Calculated properties

We ran ωB97M-V//r²SCAN+rVV10 with a CCSD(T) cluster correction on the etch step (*Si)3SiF + H2O(g) → (*Si)2SiF(OH) + *SiH (H2O breaking the Si-Si back bond) on Si(111) capped by a monolayer of H, one on each topmost Si (1.15 nm² cell) (remark: not checked against measurements) and found that its E_ads of the reactant prior to reaction (more negative = stronger binding) is -0.20 eV and its reaction energy from the separated reactants to the product is -0.20 eV.
When the etch step (*O)Si(CH3)3 + HBr(g) → (*O)SiBr(CH3)2 + CH4(g) (HBr replacing CH3) on TMS-capped α-cristobalite SiO2(101) (2.4 OTMS/nm², 2.4 OH/nm²) (1.63 nm² cell) is calculated with r²SCAN+rVV10 (remark: not checked against measurements), the E_ads of the reactant prior to reaction (more negative = stronger binding) is -0.34 eV, the reaction energy from the separated reactants to the separated products is -1.12 eV, the energy of reaction at the most favorable site found, from isolated reactants to desorbed products is -1.25 eV, the reaction energy from the separated reactants to the adsorbed products, before desorption is -1.34 eV and the energy change on desorption of the gaseous product is 0.21 eV.